Formula	Space group	Method	Remark	Calculated gap between filled and empty bands at the mesh's k-points, which can be wider than the band gap (0 if under 0.1 eV) [eV]
Er2Fe2AlSi4	Cmce	PBE	4f levels left out	0.00
K2Co4Zn2O7	P42/mnm	PBE+U	-	1.23
NiTi2As2O10	P21/c	r²SCAN	-	2.77
Nb6Fe6CuZn16	Fm-3m	PBE	-	0.00
RbTlMnO4	P1	r²SCAN	-	0.12
Cs2Mn2Sb2O7	Imm2	r²SCAN	-	0.00
Hf4CoSb2	I4/mcm	PBE	-	0.00
Cs3CoZn2F9	P63/mmc	r²SCAN	-	1.90
Hf3V4Fe3Si6	P-62m	PBE	-	0.00
Hg3Ni2Sb3	Pn-3m	PBE	-	0.00
Be2CrO4	Pbam	r²SCAN	-	0.55
PrV2CSb	Cmcm	PBE	4f levels left out	0.00